First-principles data

With r2SCAN+D3(BJ), we obtain for monoclinic SOI$_2$ (P2$_1$/m) (keeping the SOBr$_2$ lattice) an avg. NN distance r$_{NN}$ of 2.006 Å and an average I-site bond length (first coordination sphere) of 2.557 Å. Calculations on tetragonal Au$_5$Ti$_3$ (P4/mmm) (sheared by +1.5% between the [001] and [100] axes) with r2SCAN yield an avg. NN distance r$_{NN}$ of 2.791 Å, a min. Ti–1NN distance of 2.785 Å and a maximum distance from Ti to its first-shell neighbors of 2.953 Å. With r2SCAN, we obtain for trigonal Al$_2$In$_4$N$_3$As$_3$ (P3m1) (keeping the In$_4$Ga$_2$N$_3$As$_3$ lattice) an avg. NN distance r$_{NN}$ of 2.268 Å and a mean Al-site bond distance (CN = 4) of 2.342 Å. With r2SCAN, we obtain for CrWPt6 (P-6m2) (remark: doubtful: two programs disagree under PBEsol) an avg. NN distance r$_{NN}$ of 2.742 Å. With r2SCAN, we obtain for orthorhombic Ga$_2$Ba$_3$Ge$_2$ (Immm) (+2.4% equibiaxial strain in (001), other strain components zero) an avg. NN distance r$_{NN}$ of 2.981 Å, a min. Ge–1NN distance of 2.634 Å and a maximum distance from Ge to its first-shell neighbors of 2.634 Å. Calculations on Co$_2$CrGe Heusler alloy (-4.5% equibiaxial strain in (110), other strain components zero) with PBEsol yield an avg. NN distance r$_{NN}$ of 2.339 Å, a min. Co–1NN distance of 2.338 Å and a maximum distance from Co to its first-shell neighbors of 2.415 Å. Calculations on 2H-WSe2 (P63/mmc) (+2.25% shear strain between [11-20] and [1-100]) with r2SCAN+rVV10 yield an avg. NN distance r$_{NN}$ of 2.526 Å, a min. Se–1NN distance of 2.526 Å and a maximum distance from Se to its first-shell neighbors of 2.543 Å. Calculations on BeSc2SiN4 (I-42m) (on the lattice of BeAl2SiN4) with r2SCAN yield an avg. NN distance r$_{NN}$ of 1.770 Å and a mean Sc-site bond distance (CN = 4) of 1.958 Å. With r2SCAN, we obtain for trigonal Al$_2$Mo$_4$CN (P$\bar{3}$1m) (keeping the Ta$_4$Al$_2$CN lattice) an avg. NN distance r$_{NN}$ of 2.330 Å and a mean Mo-site bond distance (CN = 3) of 2.150 Å. With r2SCAN, we obtain for orthorhombic Cd$_3$Hg$_2$Se$_4$Te (Imm2) (+2% equibiaxial strain in (100), other strain components zero) an avg. NN distance r$_{NN}$ of 2.725 Å, a min. Cd–1NN distance of 2.701 Å and a maximum distance from Cd to its first-shell neighbors of 2.843 Å. Calculations on wurtzite ZnO (sheared by +0.75% between the [11$\bar{2}$0] and [1$\bar{1}$00] axes) with HSE06 yield an avg. NN distance r$_{NN}$ of 1.982 Å, a min. O–1NN distance of 1.982 Å and a maximum distance from O to its first-shell neighbors of 1.992 Å. Calculations on orthorhombic Ag$_3$PSe$_4$ (Pmn2$_1$) (+1.6% equibiaxial strain in (100), other strain components zero) with r2SCAN yield an avg. NN distance r$_{NN}$ of 2.386 Å, a min. Ag–1NN distance of 2.628 Å and a maximum distance from Ag to its first-shell neighbors of 3.278 Å. With HSE06+D3, we obtain for triclinic C$_7$H$_8$O$_2$Te (P$\bar{1}$) (under uniaxial strain of +1.5% in the [010] direction, other dimensions fixed) an avg. NN distance r$_{NN}$ of 1.201 Å, a min. O–1NN distance of 1.236 Å and a maximum distance from O to its first-shell neighbors of 1.423 Å. With r2SCAN, we obtain for tetragonal Pd$_4$Zr$_3$As$_4$ (I$\bar{4}$2m) (keeping the Zr$_3$Pd$_4$Sb$_4$ lattice) an avg. NN distance r$_{NN}$ of 2.689 Å and a mean As-site bond distance (CN = 4) of 2.738 Å. Calculations on TaMo8 (I4/mmm) (+1.5% biaxial strain in the (100) plane, other dimensions held) with r2SCAN yield an avg. NN distance r$_{NN}$ of 2.747 Å, a min. Ta–1NN distance of 2.799 Å and a maximum distance from Ta to its first-shell neighbors of 2.799 Å. Calculations on orthorhombic PbCdPSb (I2$_1$2$_1$2$_1$) (keeping the CdPbAsSb lattice) with r2SCAN yield an avg. NN distance r$_{NN}$ of 2.721 Å and a mean P-site bond distance (CN = 4) of 2.686 Å. With PBEsol, we obtain for trigonal Al$_3$Mn$_4$Hf$_2$ (P$\bar{3}$m1) (keeping the Ti$_2$Mn$_4$Al$_3$ lattice) an avg. NN distance r$_{NN}$ of 2.399 Å and a mean Hf-site bond distance (CN = 14) of 2.723 Å. With PBEsol, we obtain for Bi-IV (-2.25% equibiaxial strain in (010), other strain components zero) an avg. NN distance r$_{NN}$ of 3.275 Å, a min. Bi–1NN distance of 3.232 Å and a maximum distance from Bi to its first-shell neighbors of 3.602 Å. With r2SCAN, we obtain for trigonal SnCdPbTe$_3$ (P3m1) (+3.6% equibiaxial strain in (0001), other strain components zero) an avg. NN distance r$_{NN}$ of 3.088 Å, a min. Pb–1NN distance of 3.170 Å and a maximum distance from Pb to its first-shell neighbors of 3.502 Å. With r2SCAN, we obtain for orthorhombic Al$_2$Rh$_3$Pt$_3$ (Pmmm) (keeping the Pt$_3$Cu$_3$Al$_2$ lattice) an avg. NN distance r$_{NN}$ of 2.612 Å and a mean Rh-site bond distance (CN = 12) of 2.668 Å. With r2SCAN, we obtain for CaIrAl4Si2 (P4/mmm) (+3.6% shear strain between [100] and [001]) an avg. NN distance r$_{NN}$ of 2.540 Å, a min. Ca–1NN distance of 3.118 Å and a maximum distance from Ca to its first-shell neighbors of 3.551 Å. Calculations on L10 GaMn (under uniaxial strain of +3% in the [110] direction, other dimensions fixed) with PBEsol (remark: not the ground state) yield an avg. NN distance r$_{NN}$ of 2.566 Å, a min. Mn–1NN distance of 2.566 Å and a maximum distance from Mn to its first-shell neighbors of 2.821 Å. Calculations on tetragonal CuZn$_3$Co$_4$V$_4$ (I4mm) (keeping the V$_4$Ru$_4$Zn$_3$Cu lattice) with r2SCAN (remark: doubtful) yield an avg. NN distance r$_{NN}$ of 2.518 Å and a mean Co-site bond distance (CN = 14) of 2.745 Å. With HSE06, we obtain for Ga5Al3P8 (Amm2) (-3% uniaxial strain along [001], other dimensions held) an avg. NN distance r$_{NN}$ of 2.342 Å, a min. Ga–1NN distance of 2.342 Å and a maximum distance from Ga to its first-shell neighbors of 2.346 Å.